Simulation summary

According to DFT-r2SCAN, half-Heusler BiNiZr has a bulk modulus B0 of 115 GPa.
At the DFT-HSE06 level, LaNd3O6 (lanthanum neodymium oxide) [R-3] (remark: 4f levels left out) shows a theoretical bandgap energy of 5.02 eV.
At the DFT-HSE06 level, S6Sb2SnTl2 [P-3] shows a theoretical smallest valence-to-conduction band separation at the same k-point of 1.89 eV.
According to DFT-r2SCAN, the (105) surface of Na4LiF5 [Immm] has a γ_surf of 0.35 J/m².
At the DFT-HSE06 level, Sb2SnTe4 [R-3m] shows a theoretical smallest valence-to-conduction band separation at the same k-point of 0.47 eV and a theoretical electronic band gap Eg with SOC included of 0.11 eV.
According to DFT-r2SCAN, AgAl3As2Se2 [P-4m2] has a D_calc of 4.33 g cm⁻³, an E_compound − E_competing phases of 18 meV/atom and a cohesive energy (E_coh) of 3.72 eV atom⁻¹.
At the AFQMC on cohesion (with the RPA's size correction) level, Cs2RbAu3As2 (cesium rubidium gold arsenide) [R-3m] shows an AFQMC cohesive energy of 2.846 eV atom⁻¹ and a fraction of the cohesive energy due to electron correlation of 58 %.
At the diffusion Monte Carlo on cohesion (with LDA's fixed nodes) level, SrCa2Sb2 (strontium calcium antimonide) [P-3m1] shows an E_coh (DMC) of 3.34 eV atom⁻¹.